DFT results

mercury selenide (HgSe) (P3221) (-1.5% strain applied along the [1-100] axis) was studied in r2SCAN, where its elastic strain energy equals 0.356 meV per atom and its σ (uniaxial, tension positive) equals -0.278 GPa.